DFT results

At the LDA level, MnPd2Pt2Zn3 (Pmmm) (remark: doubtful: it includes the strain energy of another functional's geometry) shows an energy of mixing from MnPd4Zn3 and MnPt4Zn3 in the Pmmm structure of -3.103 meV/atom.